Computed values

Pb3SnSeSTe2 [Pm], Pm order with 20% unlike pairs by HSE06 -> E − E(Pm order, 40% unlike pairs) -0.720 meV atom⁻¹